[r2SCAN ΔSCF on r2SCAN+rVV10 geometries] adsorbate-free Co(0001), surface Co atom (bonded to 9 Co, and to Cl of the adsorbate; 0.1 Å above the adsorbate-free surface's top heavy atom; one of 6 alike) beside the adsorbed product of the step TiCl3* → TiCl2* + Cl* (earlier: TiCl4 dissociates at its bond to Cl), adsorption density 1.19 nm⁻² (remark: its lab check passed, but had no case like this; its calibration, in a metal, may not carry over; the product may have lower forms; about the mean of a spin-split line): binding energy of the Co 2p3/2 photoemission line (zero at the Fermi level, calibrated using one measured line) = 778.30 eV
[r2SCAN ΔSCF on r2SCAN+rVV10 geometries] CoSi₂(111) (bare, Si-Co-Si termination), surface Co atom (bonded to 7 Si, and to Sn of the adsorbate; 0.5 Å below the adsorbate-free surface's top heavy atom) beside reacted SnCl4 (split into Cl2Sn (on Co and Si) and 2 × Cl (on Co and Si)), adsorption density 0.91 nm⁻² (remark: its lab check passed, but had no case like this; its calibration, in a metal, may not carry over; other products may be lower): binding energy of the Co 2p3/2 photoemission line (zero at the Fermi level, calibrated using one measured line) = 778.80 eV